DFT results

H2S/hydroxylated m-HfO2(001), bridging OH density 7.6 nm⁻², adsorbed as the whole molecule, 0.95 per square nanometre by RPBE-D3//r2SCAN+rVV10 (remark: not checked against measurements) → adsorption energy, defined as E(adsorbate/surface) − E(surface) − E(free adsorbate) -0.50 eV
amorphous InGaZnO4 of low density (5.53 g/cm³), Zn atom (bonded to 4 O; 3.56 Å from the defect) at an O vacancy holding two H (charge +2; as one H on metal and a hydroxyl; the missing O was bonded to 1 In, 1 Ga and 1 Zn; nearest metals Zn at 1.9 Å, In at 2.1 Å, Ga at 2.7 Å, Zn at 3.4 Å and Zn at 3.4 Å) by LAK on r2SCAN geometries (remark: such values missed their lab check; a learned potential made the glass) → C_Q(⁶⁷Zn) 29.1 MHz
amorphous In-Ga-Zn oxide (In:Ga:Zn = 1:4:1), O atom (bonded to 3 Ga and 1 Zn; 2.79 Å from the defect) at interstitial H (charge +1; as a hydroxyl; nearest metals Ga at 2.3 Å, Zn at 2.5 Å, Ga at 2.5 Å, Ga at 2.5 Å and Zn at 2.8 Å) by r2SCAN meta-GGA (remark: such values missed their lab check; a learned potential made the glass) → ¹⁷O quadrupole coupling constant (C_Q) 2.65 MHz, ηQ 0.54
Mg_Al at the 180° (10-10) domain wall in wurtzite AlN, zigzag IDB* kept flat while moving past a defect of charge -1, one per 92 Å² of wall, crystal biaxially strained by -2% in the basal plane by PBEsol on r2SCAN+rVV10 geometries (remark: not checked against measurements) → barrier to domain-wall motion in the defect-free reference, same wall area 3.561 eV
gas-phase reaction AlH2Cl → AlH2 + Cl by a collision-limit estimate on r2SCAN-D4//PBE0-D3(BJ) (remark: not checked against measurements) → log10 of the upper limit to the high-pressure-limit rate constant (s⁻¹) at 200 °C -38.0, log10 of the upper limit to the high-pressure-limit rate constant (s⁻¹) at 300 °C -28.5, log10 of the upper limit to the high-pressure-limit rate constant (s⁻¹) at 400 °C -21.8
β-divanadium hydride (space group C2/m, no. 12), relaxed using the r2SCAN functional, b the shortest axis and c the longest by PBEsol + Boltzmann transport with a constant mean free path (remark: the same calculation in r2SCAN missed its lab check; the lattice has imaginary phonons at 295 K in one or more functionals) → apparent Hall density at T = 295 K based on the magnitude of the average RH 3.88 ×10²² cm⁻³, μH(295 K) per nm of mean free path 2.33 cm²/Vs
a-SiO2 slab with 4.1 surface OH per nm², reaction O-H* + MoCl5 → O-MoCl4* + HCl at a full inhibitor layer of benzotriazole (bound by benzotriazole + OH* → C6H4N3* + H2O; 2.1 per nm²), 1.45 nm² supercell, gas pressure 10 Pa by transition-state theory on rev-vdW-DF2//r2SCAN+rVV10 (remark: not checked against measurements; one patch of a glass that a learned potential made; the slab has a lower form; with estimated vibrations) → log10 of the net rate per site in s⁻¹ at 250 °C, ignoring competing reactions -1.5, log10 of the net rate per site in s⁻¹ at 400 °C, ignoring competing reactions -1.4, log10 of the net rate per site in s⁻¹ at 550 °C, ignoring competing reactions -1.2
inward diffusion of C at the Ta(110) surface, 1.6 C atoms/nm², from its most stable site on the surface to that up to 2.15 Å deep by BEEF-vdW on rescaled rev-vdW-DF2 geometries → energy barrier for the entire pathway, neglecting zero-point vibrational energy 1.35 eV
bare (111) surface of cubic bixbyite In2O3, surface O atom (bonded to H and 3 In; 0.1 Å above the adsorbate-free surface's top heavy atom) beside reacted acetic acid (split into C2H3O2 (on In) and H (on O)), adsorbate coverage of 0.56 per nm² by r2SCAN on r2SCAN+rVV10 geometries (remark: other products may be lower) → ground-state Bader charge of O -1.31 e, Bader charge on core-ionised O, counting the hole's positive charge -0.86 e
elemental silicon (space group Fd-3m, no. 227), cleavage through a sheet of Be on Si sites in the (111) plane, Be areal density 1.95 nm⁻², i.e. 1 per 4 in-plane primitive cells, uncharged cell, interlayer spacing 2.36 Å at the cut by r2SCAN meta-GGA (remark: on a k-mesh that may miss the band edges) → theoretical band gap at a rigid opening of 2.2 Å 0.00 eV
Ruddlesden-Popper phase Sr3Ti2O7 with 2 Hf substituted for Ti in a cell of 2 formula units, lowest arrangement found, stress-free, space group Cc, the ideal Ruddlesden-Popper cell's axes a ≤ b by DFT-LDA (remark: not checked against measurements; includes local shifts around the defects) → average polar displacement of Ti along a 0.060 Å, b component of the average Ti polar displacement 0.060 Å, average polar displacement of Ti along c 0.058 Å
zinc-blende SiGe (space group F-43m), B on Ge's site next to a vacancy of Si, an ordered alloy, charge 0, spin 1/2, about Cs symmetry, nucleus: Ge with 3 Si at 2.39 to 2.40 Å, with the most spin by DD-PBE0 on HSE06 geometries (remark: the isotropic part lacks core polarization) → isotropic ⁷³Ge hyperfine constant -131 MHz, ⁷³Ge anisotropic hf coupling A_aniso (A∥ = A_iso + 2A_aniso) -17.8 MHz